[hybrid DFT (HSE06)] MnCo2Ga3 in P4/mmm: computed energy band gap = 0.00 eV